Computed values

Compound	Space group	System	Method	Remark	Result
ZrSiO4	I41/amd	As on Si's site	DD-RSH-CAM	this method missed its lab check	highest stable charge state 1 e; lower end of the stable charge-state range -1 e
amorphous multicomponent oxide with In, Ga and Zn cations in a mole ratio of 2:1:1	-	O atom (bonded to 3 In; 3.12 Å from the defect) at an O vacancy holding one H (charge +1; as H on metal; the missing O was bonded to 4 In; nearest metals In at 2.0 Å, In at 2.3 Å, In at 2.5 Å, In at 2.7 Å and In at 3.6 Å)	r²SCAN	not checked against measurements; a learned potential made the glass; without the cell's charged background, about 0.2 eV higher per unit of positive charge; with the core hole its sign may differ	O 1s XPS binding energy shift (initial-state approximation) referenced to the mean of all O sites in the defect-free film -0.23 eV; initial-state chemical shift of the O 1s XPS binding energy from the same atom's defect-free value 0.13 eV
Si2N2O	-	recoiling O atom, sinoite structure, axes c < b < a, bonded to 2 Si, 200-atom cell at 0 K, kicked about 3° off [0-10], 100° from pointing at a bonded neighbour	r2SCAN molecular dynamics	this method missed its lab check in oxides; from the kinematics of one head-on collision with a free atom	E$_{min}$ of H ions to transfer E$_{d}$ (any surviving defect) 56.0 eV; E$_{min}$ of He ions to transfer E$_{d}$ (any surviving defect) 19.5 eV; E$_{min}$ of B ions to transfer E$_{d}$ (any surviving defect) 13.0 eV; E$_{min}$ of F ions to transfer E$_{d}$ (any surviving defect) 12.6 eV; E$_{min}$ of Ar ions to transfer E$_{d}$ (any surviving defect) 15.3 eV; E$_{min}$ of As ions to transfer E$_{d}$ (any surviving defect) 21.6 eV
amorphous InGaZnO4 of low density (4.75 g/cm³)	-	Zn atom (bonded to 4 O; 3.52 Å from the defect) at an O vacancy holding one H (charge -1; as H on metal; the missing O was bonded to 1 In and 3 Zn; nearest metals Zn at 1.7 Å, In at 2.0 Å, Zn at 2.3 Å, Zn at 3.1 Å and Zn at 3.2 Å)	r²SCAN	such values missed their lab check; a learned potential made the glass; it may ionize in a larger cell; metals trap two of the electrons, and in HSE06 such forms are almost never as stable as charge +1	nuclear quadrupole coupling constant C_Q of ⁶⁷Zn 38.5 MHz; quadrupolar asymmetry parameter η$_{Q}$ 0.40
P42/nmc ZrO$_{2}$ containing 1.56% uncompensated V_O per O site	-	clamped to the polar phase's (111) plane at -2% biaxial strain, in its own lowest orientation, Zr32O63 cell	r²SCAN	not checked against measurements	min(a$_{pc}$, b$_{pc}$, c$_{pc}$) 5.078 Å; intermediate edge length of the pseudocubic cell 5.079 Å; longest pseudocubic lattice parameter 5.242 Å
gas-phase dissociative electron attachment e⁻ + BCpCl2 → BCpCl + Cl⁻	-	-	ωB97M-V//ωB97X-D3(BJ)	not checked against measurements	thermodynamic threshold energy at 0 K 1.42 eV
MoSi2	-	step along [1-10] on the (110) surface, C11b structure, unreconstructed, one layer high, from the vicinal (1 1 -1) surface with terraces 7.8 Å wide, third lowest-energy edge termination in PBEsol at midway chemical potentials, whose least coordinated atom is Mo with 5 neighbours, with 1 fewer Si atom per period than the crystal and its terraces would have, for the Si atom with 9 neighbours within 3.13 Å	GGA-PBEsol	-	outward relaxation perpendicular to the vicinal surface relative to the bulk-terminated position 0.12 Å; average relative bond-length change Δd/d$_{bulk}$ 0.7 %
gaseous AlCl(OH2)	-	name: aquachloroaluminium	ωB97M-V without VV10//ωB97X-D3(BJ)	not checked against measurements	isotropic static electronic polarizability 9.77 Å^3